First-principles data

| crystal | system | method | remark | mean S–La bond distance between adsorbate and surface [Å] | mean Q_Bader of a molecule's largest adsorbed fragment [e] | change in the cell's dipole moment from the uninhibited surface (positive if its positive end points outward) [e Å] |
|---|---|---|---|---|---|---|
| OH-terminated hexagonal La2O3(0001) at a coverage of 10.0 OH nm⁻² | full inhibitor layer of butanethiol (bound by BuSH + OH* → C4H9S* + H2O), 1.20 nm² cell, 5.8 molecules per nm² | r2SCAN+rVV10 | the slab has a lower form | 3.07 | -0.68 | -0.75 |